First-principles data

Fe<sub>3</sub>Tl<sub>2</sub>B<sub>2</sub> [Cmmm, #65] by PBEsol => N(E) within ~0.2 eV of E<sub>F</sub> 0.629 states/eV per atom, spin polarization near the Fermi level -37.22 %, maximum local spin moment 2.692 Bohr magnetons
K<sub>2</sub>HgSiSSe<sub>3</sub> [Cm, #8] by r2SCAN (remark: doubtful) => harmonic average of the effective mass of holes over crystal directions 1.073 m0
CsKH<sub>2</sub>Br<sub>4</sub> [I422, #97] by HSE06 => formation energy from the elements -1.14 eV per atom
Zr<sub>3</sub>NiO [Cmcm, #63], -1% uniaxial strain along [100] by r2SCAN => calculated band-gap energy 0.00 eV
TaV<sub>3</sub>Cu<sub>2</sub> [C2/m, #12] by PET-OMAD-S (machine-learned potential) => formation energy from the elements 0.07 eV per atom
K<sub>2</sub>PdH<sub>6</sub> [Fm-3m, #225] by LDA => calculated band-gap energy 3.07 eV
Mg2Hf2Sc [I4/mmm] by PBEsol => N(E) within ~0.2 eV of E<sub>F</sub> 0.883 states/eV per atom, Hill-averaged shear modulus G<sub>H</sub> 39.23 GPa, Young's modulus (Voigt–Reuss–Hill average) 98.83 GPa, single-crystal elastic constant C11 122.3 GPa, single-crystal elastic constant C12 37.03 GPa, single-crystal elastic constant C13 51.56 GPa
Sr2ZnH6 [P-3m1] by PBEsol => formation energy from the elements -0.41 eV per atom